Calculated properties

A (100)-oriented surface of AuCuSn8 intermetallic in C222 (t_film = 9.7 Å) was studied in GGA-PBEsol, where its vacuum work function equals 4.34 eV.
Within GGA-PBEsol, ordered TiSi0.5Ge0.5(100) surface in C2/m (t_film = 6.5 Å) is found to have a vacuum work function of 3.69 eV.